Calculated properties

r2SCAN predicts that W has a density of electronic states g(E) within roughly 0.2 eV on either side of the Fermi level of 0.391 states/eV per atom and a Fermi-surface average of vF of 8.432 10⁵ m/s. r²SCAN+rVV10 predicts that Ni2Cu3Pt3Al2 [Pm] has a density of electronic states g(E) within roughly 0.2 eV on either side of the Fermi level of 0.526 states/eV per atom, a spin polarisation near the Fermi level of -27.38 % and a maximum site-projected spin moment of 0.810 μB. vdW-DF3-opt2 predicts that YZnSn [P63/mmc] has a density of electronic states g(E) within roughly 0.2 eV on either side of the Fermi level of 0.501 states/eV per atom. PBEsol predicts that Y2Ni2Ga3 [C2/m] has a density of electronic states g(E) within roughly 0.2 eV on either side of the Fermi level of 0.712 states/eV per atom. r²SCAN+rVV10 gives Tl4SSe [C2/m] (-2.4% biaxial strain in the (010) plane, other dimensions held) a density of electronic states g(E) within roughly 0.2 eV on either side of the Fermi level of 0.083 states/eV per atom. OFR2 gives CaRh3Ge2 [P6/mmm] (-3% uniaxial strain along [0001], other dimensions held) (remark: doubtful: the k-mesh, or the interpolation on it, may be too coarse) a density of electronic states g(E) within roughly 0.2 eV on either side of the Fermi level of 0.298 states/eV per atom. r2SCAN gives Nb3CN2 [Immm] (+4.5% shear strain between [010] and [001]) a density of electronic states g(E) within roughly 0.2 eV on either side of the Fermi level of 0.368 states/eV per atom, a strain energy Es of 9.864 meV/atom and a stress in shear of 6.221 GPa. HSE06 predicts that SrPd3Cu2 [P6/mmm] has a density of electronic states g(E) within roughly 0.2 eV on either side of the Fermi level of 0.226 states/eV per atom. PBEsol predicts that Fe3Pd [Immm] has a density of electronic states g(E) within roughly 0.2 eV on either side of the Fermi level of 0.819 states/eV per atom, a Fermi-surface average of vF of 3.292 10⁵ m/s, a spin polarisation near the Fermi level of -58.81 % and a maximum site-projected spin moment of 2.692 μB. rMS-RPBEl gives AgSn2InTe4 [P2/m] (+1.5% biaxial strain in the (100) plane) a density of electronic states g(E) within roughly 0.2 eV on either side of the Fermi level of 0.390 states/eV per atom. r²SCAN+D4 predicts that Au2Al2C3 [R3m] (at 1.5 GPa) has a density of electronic states g(E) within roughly 0.2 eV on either side of the Fermi level of 0.387 states/eV per atom. r²SCAN+rVV10 predicts that NiRuCu3 [Imm2] (+2.25% shear strain between [010] and [100]) has a density of electronic states g(E) within roughly 0.2 eV on either side of the Fermi level of 0.880 states/eV per atom. rev-vdW-DF2 predicts that In2GaTe2S [P4mm] (at 1 GPa) has a density of electronic states g(E) within roughly 0.2 eV on either side of the Fermi level of 0.371 states/eV per atom. mBEEF gives Fe5Al2 [R-3m] a density of electronic states g(E) within roughly 0.2 eV on either side of the Fermi level of 0.657 states/eV per atom, a spin polarisation near the Fermi level of -42.31 % and a maximum site-projected spin moment of 2.474 μB. LDA predicts that HfFe4Al [F-43m] (spins up-up-down-down) has a density of electronic states g(E) within roughly 0.2 eV on either side of the Fermi level of 1.655 states/eV per atom, a maximum site-projected spin moment of 0.694 μB and an energy difference E − E(ferromagnetic start) of 111.6 meV per Fe atom. WC gives HfTiP [P-62m] (-0.5% uniaxial strain along [11-20]) a density of electronic states g(E) within roughly 0.2 eV on either side of the Fermi level of 0.887 states/eV per atom.